LAK gives ordered In0.5Al0.5As0.5Sb0.5 (Pm, no. 6) a calculated direct band gap of 0.449 eV.
PBE predicts that a nanosheet of InSbSeTe2 (remark: without LO-TO splitting) has an ω_max(Γ) of 178 cm-1.
PBE predicts that Na5Cl3I2 (C2/m) (+1% biaxial strain in the (001) plane, other dimensions held) has an electron effective mass of 0.35 m0.
PBEsol predicts that YScTa2O8 (P2) (-0.8% biaxial strain in the (001) plane) has a strain energy per atom of 1.424 meV per atom and an avg. in-plane stress (+ = tension) of -2.053 GPa.
PBE predicts that NbVN2 (P3m1) has a D(E) averaged from about 0.2 eV below to about 0.2 eV above EF of 0.391 states/eV per atom.
SCAN predicts that willemite-II Si3N4 (remark: doubtful: it includes the strain energy of another functional's geometry) has a relative total energy (P63/m phase taken as zero) of 98.81 meV per atom.
HSE06@PBE gives K2SeBr6 (Fm-3m) a calculated VBM–CBM gap of 2.43 eV.
PBE gives GaAl2BN4 (Fmm2, no. 42) an energy relative to the ordered Pm structure of 0.209 meV per atom.
PBEsol gives Ag3Cu3Sn2 (Pm, no. 6) a unit cell dimension a of 5.075 angstrom, a b lattice parameter of 4.522 angstrom, a c-axis length of 5.609 angstrom, a crystal density of 9.700 g/cm3, a mean distance to the closest neighbouring atom of 2.736 angstrom and a ∠(a, c) of the conventional cell of 91.09 °.
PW91 predicts that Zr2CrB2 (P4/mbm, no. 127) (+3% equibiaxial strain in (001)) (remark: not the ground state) has a D(E) averaged from about 0.2 eV below to about 0.2 eV above EF of 0.668 states/eV per atom, a spin polarization near the Fermi level of -45.86 % and a maximum local spin moment of 1.639 Bohr magnetons.
PBEsol predicts that CdPbTe2 (R3m) (remark: without LO-TO splitting) has an ω_max(Γ) of 142 cm-1.
PBEsol gives zinc blende GaN (F-43m, no. 216) (+3% (001) biaxial strain, out-of-plane dimension fixed) (remark: doubtful) an average electronic part of the relative permittivity of 6.443. As measured, unstrained GaN (zinc blende, F-43m) has an electronic permittivity of 5.35 (single crystal, 300 K).
PBE gives HfNbCrN3 (P3m1) (+1% uniaxial strain along [0001]) a D(E) averaged from about 0.2 eV below to about 0.2 eV above EF of 0.337 states/eV per atom, a spin polarization near the Fermi level of -6.48 % and a maximum local spin moment of 2.326 Bohr magnetons.
PBEsol predicts that cubic perovskite SrCoO3 (Pm-3m) (-1% biaxial strain in the (111) plane) has a calculated VBM–CBM gap of 0.00 eV.
PBEsol gives B2AlSb3 (Imm2) a G_Hill of 54.21 GPa, an E_VRH of 133.3 GPa, a polycrystalline Poisson's ratio ν (Hill average) of 0.229, a Vickers hardness (empirical model) of 8.185 GPa, a longitudinal sound velocity vl (polycrystalline) of 5.360 km/s and a speed of sound (shear waves, polycrystal) of 3.176 km/s.
rigid-ion Morse (force field) gives ordered Sn0.25Ge0.25Si0.5O2 (Imm2, no. 44) (-1.2% equibiaxial strain in (100)) a volume of 9.4 Å3/atom.